N on O's site with added H near the interface of amorphous SiO2 on amorphous InGaZnO4 (model 2), 1.5 Å into the amorphous InGaZnO4 from interface 1 by HSE06 (remark: one site in one model; the passivant doesn't stay bonded at the defect; its depth differs with its charge) → net spin moment (charge state +6) 0.00 μB
fluorinated (-111) surface of monoclinic HfO<sub>2</sub> with 18.3 F atoms per nm², reaction Hf(CH3COO)3* + F* + CH3COOH(g) → Hf(CH3COO)4* + HF(g) at a top Hf atom (originally bonded to 6 F; already out on the surface, 6.3 Å from its lattice site), in a rebuilt form of the surface, 1.31 nm² cell by HSE06-D3(BJ)//r2SCAN+rVV10 (remark: not checked against measurements; crowded by its periodic images; includes a rearrangement of the surface; the surface has many rebuilt forms, and lower ones may exist; the surface is metastable, as it has a lower form) → reaction energy of the ligand's uptake -0.23 eV